Computed values

According to SevenNet-l3i5 (machine-learned potential), LaZrAs2 (space group R-3m) has a lowest q = 0 optical phonon frequency ν$_{opt}$ (minus sign if imaginary) of 89.41 cm-1.
According to HSE06, Gd1 La6 Se8 (space group Fm-3m) has a lowest q = 0 optical phonon frequency ν$_{opt}$ (minus sign if imaginary) of 65.64 cm-1.
At the LDA level, a sheet of AlSe shows a lowest q = 0 optical phonon frequency ν$_{opt}$ (minus sign if imaginary) of 58.66 cm-1.
At the PET-OMat-S (machine-learned potential) level, orthorhombic NbMo$_{3}$ (space group #71) shows a lowest q = 0 optical phonon frequency ν$_{opt}$ (minus sign if imaginary) of 105.9 cm-1.